First-principles data

crystal	space group	system	method	remark	result
alpha-quartz O2Si	P3_221	V_O–H_i pair, charge 0, spin 1/2, about C1 symmetry, nucleus: O with 2 Si at 1.61 to 1.62 Å, 3.36 Å from the atom with the most spin	PBEsol on HSE06 geometries	this charge is never the stable one	isotropic hyperfine interaction with the oxygen-17 nucleus -13.2 MHz; A_dip(¹⁷O) (A∥ = A_iso + 2A_dip) -1.95 MHz; nuclear quadrupole coupling constant of ¹⁷O -5.12 MHz; local spin population from Voronoi analysis 0.029 electrons
M-phase (P21/c) HfO2 (111) film with 5 layers of metal ions and vacuum on both sides	-	bare	r2SCAN+rVV10	not checked against measurements	surface excess stress parallel to the cell edge of length 7.26 Å (positive values indicate tension) 4.84 N/m; surface stress ⊥ 7.26 Å cell edge (+ tensile, − compressive) 2.11 N/m; absolute shear surface stress along the 7.26 Å lattice vector 1.43 N/m
atomic H adsorbate on the Al-terminated Al3Ta (110) facet	-	the most weakly bound atom of an adsorbed layer of 10.0 H atoms/nm² (7 per cell), with the others left on the surface, most stable site	rev-vdW-DF2	-	signed vertical distance of H above the clean slab's top atoms 1.25 Å; shortest H–Al distance 1.80 Å; shortest distance from this hydrogen atom to another hydrogen atom of the layer 2.79 Å; Bader charge on H -0.81 e
single-layer GeSe with the SnS-type structure	-	at -2% biaxial strain, uniform polarization reversal at fixed lattice, s is the path length over all atoms	r2SCAN+rVV10	not checked against measurements	armchair component of the metal polar displacement at path length s = 0.14 Å 0.47 Å; armchair component of the metal polar displacement at path length s = 0.36 Å 0.31 Å; armchair component of the metal polar displacement at path length s = 0.55 Å 0.17 Å; armchair component of the metal polar displacement at path length s = 0.76 Å 0.04 Å; armchair component of the metal polar displacement at path length s = 0.98 Å 0.00 Å
isolated slab of 12 cation layers cleaved from bulk α-Al2O3 (corundum, R-3c) along the (10-10) plane	-	indexed on a 4.8 × 4.8 × 13.0 Å cell, with 3 × (O replaced by NH) on each face per 62 Å² cell	r2SCAN+rVV10	not checked against measurements	avg. cation Bader charge, cation layer no. 1 from surface, avg. of both faces 2.45 e; avg. cation Bader charge, cation layer no. 2 from surface, avg. of both faces 2.50 e; avg. cation Bader charge, cation layer no. 3 from surface, avg. of both faces 2.51 e; avg. cation Bader charge, cation layer no. 4 from surface, avg. of both faces 2.52 e; avg. cation Bader charge, cation layer no. 5 from surface, avg. of both faces 2.52 e; avg. cation Bader charge, cation layer no. 6 from surface, avg. of both faces 2.52 e
reaction 1/2 [Cu(Me-amd)]2(g) + 3 Al(CH3)3(g) → CuAl2(s) + Al(Me-amd)(CH3)2(g) + 7 CH3(g)	-	Me-amd: N,N'-dimethylacetamidinate	optB88-vdW//rev-vdW-DF2	this method missed its lab check, putting depositions too far uphill	reaction energy (electronic) 10.09 eV; Gibbs free energy of reaction at 200 °C and 1 bar partial pressure of each gas 6.64 eV; Gibbs free energy of reaction at 300 °C and 1 bar partial pressure of each gas 6.04 eV; Gibbs free energy of reaction at 400 °C and 1 bar partial pressure of each gas 5.45 eV
aqueous cleavage of the Si-O bond of Si(C2H5)(OH)2-OSiH3 (a cluster model of a low-k film or a silane's monolayer) by water	-	3 further explicit waters, in pure water, associative path	ωB97M-V/C-PCM//B3LYP-D4	this method missed its lab check; the change with temperature is unreliable	per-bond log10 TST rate (rate in s⁻¹) in water alone at T = 80 °C -6.0; per-bond log10 TST rate (rate in s⁻¹) in water alone at T = 160 °C -4.4
non-crystalline InGaZnO4 carrying 6.9 OH per nm² of surface	-	surface O atom (bonded to H and Ga, and to W of the adsorbate; donating an H bond to O; 1.4 Å below the adsorbate-free surface's top heavy atom) beside the adsorbed product of the step O-WF5* + H2O → O-WF4(OH)* + HF (earlier: WF6 binds at O-H and loses F as HF), coverage 0.86 per nm²	r2SCAN+rVV10	one small patch, and a learned potential made the glass; the surface is metastable, as it has a lower form; the product may have lower forms	bond length d(O-H) 0.97 Å; bond length d(O-Ga) 2.00 Å; substrate–adsorbate bond distance d(O–W) 2.04 Å; H···O distance as donor D in D–H···O 2.26 Å
Si	Fd-3m	ordered B-for-Si substitution (1 per 8 Si sites), neutral Si7B cell of symmetry P-43m	r2SCAN	-	mean a-axis lattice parameter in terms of the host cell 5.241 Å; solute-induced change in volume ΔV per atom of boron, referenced to the pure matrix -17.1 Å³
Ge	-	Pt_i	HSE06	a lower state may be missing; a further charge may be stable; this method missed its lab check	only thermodynamically stable charge state 0.00 e
AlAs	-	Ga_Al, neutral	HSE06 (partly with r2SCAN force constants) + T-matrix and Boltzmann transport	the same calculation in r2SCAN missed its lab check	defect density threshold for 10% suppression of κph at T = 300 K 1.2e+19 per cm³; defect density threshold for 50% suppression of κph at T = 300 K 1.7e+20 per cm³
Ir(111) with its terrace covered by 1.0 O per nm²	-	etch step *IrO + *O → IrO2(g) (the Ir is an adatom, and takes O from the terrace), 1.02 nm² cell	rev-vdW-DF2//r2SCAN+rVV10	not checked against measurements; a structure isn't fully relaxed	reaction energy to the adsorbed product in its lowest form found 0.18 eV